DFT results

compound & symmetry & case & functional & result \\
\hline
ScInS2 & P63/mmc & - & DFT-HSE06 & theoretical direct band gap 2.21 eV \\
Zn$_{8}$Ta$_{15}$WN$_{32}$ (20-1) surface & Cm & - & DFT-r2SCAN & γ$_{surf}$ 1.67 J/m2 \\
Sr$_{2}$VO$_{4}$ & P-1 & - & r²SCAN+U & net spin moment 0.00 Bohr magnetons per atom \\
ordered TiGe$_{0.125}$Si$_{0.875}$ & P-1 & compare: mixture & DFT (LDA) & theoretical LDA band gap 0.00 eV \\
Cu$_{9}$Au$_{5}$ & C2/m & - & DFT-r2SCAN & calculated density 13.47 g/cm³; energy relative to the most stable decomposition products 8 meV/atom; E$_{coh}$ 3.75 eV/atom; DOS(E$_{F}$) 0.27 per eV per atom \\
YSc$_{3}$O$_{6}$ & P2$_{1}$/m & - & TASK & theoretical E$_{gap}$ 3.93 eV \\
1T-vanadium diselenide & - & - & DFT-r2SCAN & calculated density 5.36 g/cm³; energy relative to the most stable decomposition products 14 meV/atom; E$_{coh}$ 4.08 eV/atom; DOS(E$_{F}$) 0.43 per eV per atom \\
Mg$_{3}$RuO$_{6}$ (10-11) surface & R-3 & - & DFT-r2SCAN & molecular H$_{2}$ adsorption energy (DFT, r2SCAN) -0.13 eV \\